First-principles data

compound	space group	system	functional	remark	result
TiSi2	Fddd	Ir migration by the vacancy mechanism, starting from Ir on Si's site and a vacancy of Si, whose lowest pair has Ir moved to Ti's site, axes a < b < c	PBEsol on r2SCAN geometries	not checked against measurements; activation energies built on it missed their lab check	E_m (3D) 1.45 eV; highest saddle-point energy for solute jumps, relative to the most stable solute–vacancy pair 1.49 eV
WO3	P21/c	interstitial Ru	HSE	-	nearest-neighbour Ru–O distance, charge state +6 1.76 Å; nearest-neighbour Ru–O distance, charge state +5 1.94 Å; nearest-neighbour Ru–O distance, charge state +4 1.93 Å; nearest-neighbour Ru–O distance, charge state +3 1.97 Å; nearest-neighbour Ru–O distance, charge state +2 2.02 Å; nearest-neighbour Ru–O distance, charge state +1 2.03 Å